First-principles data

compound	case	method	remark	result
clean tungsten (110) surface	reaction [C5H7O2]* + Mo(C6H6)2 → [C5H7O2]Mo(C6H6)* + C6H6 at a full inhibitor layer of acetylacetone (enol) (bound by Hacac → C5H7O2* + ½ H2; 2.7 per nm²), 1.48 nm² slab cell, gas phase at 10 Pa	transition-state theory on optB88-vdW//r2SCAN+rVV10	not checked against measurements; a structure isn't fully relaxed; from a constrained structure, not a true saddle; with estimated vibrations	log10 of the reaction probability at 250 °C -17.3
clean TiN(100) surface	reaction [C4H9O3P]H* + MoCl5 → [C4H9O3P]MoCl4* + HCl at a full inhibitor layer of butylphosphonic acid (bound by BuPO3H2 → PC4H10O3* + ½ H2; 5.6 per nm²), less one molecule per cell,, 1.78 nm² slab cell, gas phase at 10 Pa	transition-state theory on r2SCAN+rVV10	not checked against measurements; an unconfirmed saddle; each molecule is taken to wait as the bound ion; with estimated vibrations	log10 of the reaction probability at 400 °C -1.6
a-MoO₃ with 4.1 OH/nm² (Mo native oxide model)	reaction [C4H9S]* + MoO2Cl2 → Cl* + [C4H9S]MoO2Cl at a full inhibitor layer of butanethiol (bound by BuSH + OH* → C4H9S* + H2O; 4.1 per nm²), 1.46 nm² slab cell, gas phase at 10 Pa	transition-state theory on optB88-vdW//r2SCAN+rVV10	not checked against measurements; no saddle was found; one patch of a glass that a learned potential made; the products lie above the transition state; with estimated vibrations	log10 of the reaction probability at 400 °C -10.4
amorphous Al₂O₃ with 7.2×10¹⁴ OH/cm²	reaction O-H* + MoOCl4 → O-MoOCl3* + HCl at a full inhibitor layer of acetylacetone (enol) (bound by Hacac + OH* → C5H7O2* + H2O; 3.6 per nm²), 1.11 nm² slab cell, gas phase at 10 Pa	transition-state theory on r2SCAN+rVV10	not checked against measurements; from a constrained structure, not a true saddle; one patch of a glass that a learned potential made; the slab has a lower form; with estimated vibrations	log10 of the reaction probability at 400 °C -13.6
bare Mo(110)	reaction MoCl5 → MoCl4* + Cl* at a full inhibitor layer of trimethoxy(propyl)silane (bound by Si(nPr)(OMe)3 → SiC5H13O2* + CH2O* + ½ H2; 2.0 per nm²), 1.54 nm² cell, gas at 10 Pa	transition-state theory on optB88-vdW//r2SCAN+rVV10	not checked against measurements; an upper limit; the inhibitors move aside, over an unknown barrier; with estimated vibrations	log10 of the reaction probability at 400 °C 0.0
gas-phase reaction MoCl5 + Si(OH)(NH2)3 → Mo(OSi(NH2)3)Cl4 + HCl	second reactant: a molecular model of a silanol on nitride; surface modeled: silicon nitride	transition-state theory with Eckart tunneling on ωB97M-V//ωB97X-D3(BJ)	not checked against measurements; overstated, as the saddle lies below the reactants	log10 of the reaction efficiency k/k_coll at 100 °C in the high-pressure limit -4.6; log10 of the reaction efficiency k/k_coll at 200 °C in the high-pressure limit -5.0; log10 of the reaction efficiency k/k_coll at 300 °C in the high-pressure limit -5.2; log10 of the reaction efficiency k/k_coll at 400 °C in the high-pressure limit -5.4
clean copper (111) surface	reaction HfCp(NMe2)3 → C11H22HfN3* + H* (by C-H scission; HfCp(NMe2)3 = (cyclopentadienyl)tris(dimethylamido)hafnium) at a full inhibitor layer of CF3COOH (bound by CF3COOH → C2O2F3* + ½ H2; 6.1 per nm²), less one molecule per cell,, 1.48 nm² slab cell, gas phase at 10 Pa	transition-state theory on optB88-vdW//r2SCAN+rVV10	not checked against measurements; an unconfirmed saddle; the inhibitors move aside, over an unknown barrier; with estimated vibrations	log10 of the reaction probability at 250 °C -2.5
amorphous Si₃N₄ surface with 4.3 NH₂ nm⁻² and 4.3 NH nm⁻²	reaction [C4H10O3Si]H* + HfCl4 → [C4H10O3Si]HfCl3* + HCl at a full inhibitor layer of butyltrihydroxysilane (bound by Si(nBu)(OH)3 + NH2* → SiC4H11O3* + NH3; 3.4 per nm²), less one molecule per cell,, 1.16 nm² slab cell, gas phase at 10 Pa	transition-state theory on rev-vdW-DF2//r2SCAN+rVV10	not checked against measurements; its edge-sharing tetrahedra may be unusually reactive; no saddle was found; one patch of a glass that a learned potential made; the products lie above the transition state; the reference layer relaxed to a lower form; the slab has a lower form; with estimated vibrations	log10 of the reaction probability at 250 °C 0.0